DFT results

Compound	Space group	Case	Theory	Remark	Result	expt.
hexagonal antiperovskite Ba3BiN	-	-	HSE06 with spin-orbit coupling	-	calculated band gap 0.99 eV	-
K4ZnTe3	Pmc21	no spin	r2SCAN	-	formation energy -1.08 eV per atom	-
Y2PtO5	P21/c	-	r2SCAN	-	density 7.44 g/cm³; energy above competing phases 76 meV/atom; cohesive energy 6.19 eV/atom	-
LuCuO3	P2_12_12_1	-	r²SCAN+U	-	magnetic moment 0.00 μB per atom	-
mu-Ta6Ni7	-	-	r2SCAN	-	formation energy -0.26 eV per atom	-
FeScAlCrTe6	P2_1/m	-	r²SCAN+rVV10	-	calculated band gap 0.43 eV	-
Ru2OBr2Cl4	Cm	-	r²SCAN+rVV10	-	magnetic moment 0.00 μB per atom	-
Fe3Ni24Ge4Sb	Pm-3m	-	r2SCAN	-	largest atomic moment 3.29 μB; magnetisation 0.63 T; size of the spin polarisation at Fermi level 39 %; lead of parallel spins over the best other order 150 meV per magnetic atom	-
Cr3S4-type Co3Se4	-	-	r2SCAN	-	density 6.92 g/cm³; energy above competing phases 36 meV/atom; cohesive energy 3.77 eV/atom; states at Fermi level 0.10 per eV per atom	Co3Se4 (bornhardtite, Fd-3m): density = 6.17 g/cm³
RhPd2	P-3m1	-	r2SCAN	-	density 12.04 g/cm³; energy above competing phases 28 meV/atom; cohesive energy 4.52 eV/atom; states at Fermi level 1.64 per eV per atom	-
Tm3Rh8Sb4	Fm-3m	-	r2SCAN	4f moments left out	magnetic moment 0.00 μB per atom	-
Nb4P3N	P6_3/mmc	-	r²SCAN+rVV10	-	volume 14.6 Å³ per atom	-
Cu3Sn	Cmcm	(150) facet	r2SCAN	-	surface energy 1.02 J/m²	-
Pt9Si	Cmcm	-	r2SCAN	-	density 19.25 g/cm³; energy above competing phases 17 meV/atom; cohesive energy 5.80 eV/atom; states at Fermi level 1.12 per eV per atom	-
Mn3FeIr2	Imma	-	r2SCAN	-	density 12.50 g/cm³; energy above competing phases 48 meV/atom; cohesive energy 5.08 eV/atom; states at Fermi level 0.50 per eV per atom	-
TiV5ZnGa	Cmmm	-	r2SCAN	-	formation energy -0.15 eV per atom	-